DFT results

crystal & space group & system & experiment & theory & remark & result \\
\hline
BaPbTeO6 & P312 & - & - & MACE-MPA-0 (machine-learned potential) & - & bulk elastic modulus 74 GPa \\
hcp Ru & P6₃/mmc, #194 & +0.8% isotropic strain within the (0001) plane & - & DFT-LDA & - & DOS near E_F (about ±0.2 eV) 0.760 states/eV per atom; average Fermi velocity 7.121 10⁵ m/s; E(ε) − E(0) 3.784 meV/atom; ⟨σ_∥⟩ (tension positive) 5.707 GPa \\
FeNaH₃ & P6₃/mmc, #194 & AFM ↑↓↑↓ & - & GGA-PBEsol & doubtful & total energy with respect to the ferromagnetically initialised state 79.76 meV per Fe atom \\
Zn₂CaCs₂S₄ & C2/m, #12 & - & - & HSE06 hybrid DFT & - & lowest optical-branch frequency at the BZ center (negative for an imaginary mode) 42.45 cm-1 \\
ZnPbTi4N2 & P-6m2 & - & - & PET-OMat-S (machine-learned potential) & doubtful: it includes the strain energy of another functional's geometry & ΔH_f -0.98 eV atom⁻¹ \\
Nb₂PtS₄Se₂ & C2/m, #12 & -1.2% isotropic strain within the (010) plane & - & HSE06+D3(BJ) & - & calculated bandgap 0.00 eV \\
Cs3Rb2AuBiSb & R3m & - & - & GGA-PBEsol & - & volume per atom 42.6 Å3/atom \\
ZrSO & Pnma, #62 & - & - & r2SCAN+rVV10 & - & ΔH_f -2.77 eV atom⁻¹ \\
Ru8Ga & I4/mmm & - & - & PET-OMat-S (machine-learned potential) & - & G_H 127.4 GPa; Young's modulus (Voigt–Reuss–Hill average) 327.6 GPa; second-order elastic constant C11 410.9 GPa; second-order elastic constant C12 165.8 GPa; second-order elastic constant C13 185.3 GPa; second-order elastic constant C33 394.0 GPa \\
Ga₆InN₇ & R3m, #160 & uniaxially strained by -0.5% along [11̄00] & - & GGA-PBEsol & - & conduction-band effective mass 0.13 mₑ \\
GaNi₄Y₄ & C2/m, #12 & - & - & SevenNet-0 (machine-learned potential) & - & volume per atom 19.4 Å3/atom \\
ZrS₃ & P2₁/m, #11 & +6.75% shear, axes [001] and [010] & unstrained ZrS3 (monoclinic, P21/m): optical gap = 2.17 eV (single crystal, optical transmission) & HSE06+D3 & - & calculated bandgap 1.94 eV \\